DFT results

WC predicts that Pt7Pb [Fm-3m, cubic] has a density of states within about 0.2 eV of the Fermi level of 1.148 states/eV per atom.
GGA-PBEsol gives GeSc2S2Te2 [Pmm2] a formation energy of -1.0 eV per atom.
OFR2 predicts that Na2TeCl4Br2 [I4/mmm] has a formation energy of -1.1 eV per atom.
LDA predicts that Co11Si5 [Pm-3m, cubic] has a density of states within about 0.4 eV of the Fermi level of 1.289 states/eV per atom, a spin polarisation near the Fermi level of -56.62 % and a largest spin moment on one atom of 1.240 μB.
r²SCAN predicts that TaTiCo2 [Pmmm, orthorhombic] (P4/mmm site ordering) has a lattice constant a of 2.834 Å, a lattice constant b of 4.363 Å, a lattice constant c of 13.08 Å, a density of 10.68 g/cm³ and a mean distance to the nearest neighbour of 2.600 Å.
r²SCAN gives Sr2Cr3O5 [Cmmm, orthorhombic] a density of 4.847 g/cm³, a mean distance to the nearest neighbour of 2.128 Å, a lattice constant a of 4.004 Å, a lattice constant b of 20.12 Å, a lattice constant c of 3.498 Å and a mean distance from the Cr site to its 4 nearest neighbours of 2.000 Å.
r²SCAN gives GeBi2S2Te2 [Pmm2, orthorhombic] (external pressure of 1 GPa) a longest distance from S to its first shell of neighbours of 3.062 Å and a change in volume of -3.607 %.
GGA-PBEsol predicts that Sr2Ca2MgCdP4 [Cm, monoclinic] (uniaxial strain ε = +1% along [100]) has an electron effective mass of 0.35 electron masses.
r²SCAN predicts that HFeOSe [Pm] (-1% biaxial strain in the (010) plane) has a volume of 14 Å³ per atom.
r²SCAN gives Fe7Mn [Pmmm, orthorhombic] a density of 7.619 g/cm³, a mean distance to the nearest neighbour of 2.476 Å, a lattice constant a of 2.912 Å, a lattice constant b of 4.099 Å, a lattice constant c of 8.139 Å and a mean distance from the Mn site to its 8 nearest neighbours of 2.539 Å.
RPA@PBEsol gives FeCoGa [I4mm] (remark: doubtful: it includes the strain energy of another functional's geometry) a formation energy of -0.1 eV per atom.
GGA-PBEsol gives FrK2AgAu2As2 [C2/m, monoclinic] a longitudinal speed of sound in a polycrystal of 2.486 km/s, a transverse speed of sound in a polycrystal of 1.367 km/s and an elastic Debye temperature of 148.9 K.
r²SCAN+rVV10 gives Ba2HfMoO6 [Fm-3m, cubic] (remark: doubtful: it includes the strain energy of another functional's geometry) a formation energy of -3.2 eV per atom.
SevenNet-0 (machine-learned potential) gives Mo5Al2 [R-3m, rhombohedral] (remark: without LO-TO splitting) a highest zone-center phonon of 281 cm⁻¹.
HSE06+D3(BJ) gives TaS2 [Fmm2, orthorhombic] (input cell in Fmm2, No. 42) a calculated band gap of 0.0 eV.
HSE predicts that Au5AgSb [P4/mmm, tetragonal] (biaxially strained by -4.5% in the (100) plane, cell otherwise fixed) has a calculated band gap of 0.0 eV.
GGA-PBEsol predicts that Mg4HfGeO8 [C2/m, monoclinic] has a volume of 11 Å³ per atom.
r²SCAN predicts that Ba5V5O14 [P-3m1, trigonal] (external pressure of 4 GPa) has a volume of 14 Å³ per atom.
MACE-MPA-0 (machine-learned potential) predicts that Ba2C3 [Pnnm] (remark: doubtful) has a lowest optical phonon at the zone centre (negative if imaginary) of 58.45 cm⁻¹.
PBEsol+DMFT predicts that HfMnCrO6 [P312, trigonal] (using the TiMnCrO6 cell parameters) has a largest lasting moment of a d shell in the paramagnet of 2.868 μB and a largest instantaneous moment of a d shell of 3.074 μB.
HSE gives Ag3P11 [Cm, monoclinic] (external pressure of 1.5 GPa) a longest distance from Ag to its first shell of neighbours of 2.604 Å and a change in volume of -2.532 %.
GGA-PBEsol gives CsRbCu6Se4 [Cm, monoclinic] a volume of 20 Å³ per atom.
LDA gives IrPTe [P21/c] a hole mass (harmonic mean over directions) of 0.349 m_e.
GGA-PBEsol predicts that In2Al3P5 [R3m] (-2% biaxial strain in the (0001) plane) has a strain normal to the (0001) plane of 1.189 %.